DFT results

W solute atom in the Σ9 (114)/[1$\bar{1}$0] symmetric tilt GB of face-centred cubic Rh, one segregated atom for every 1.23 nm² of boundary by RPBE (remark: the same calculation in r2SCAN missed its lab check) → segregation energy at the preferred site with respect to the substitutional position in bulk Rh (negative = exothermic) -0.14 eV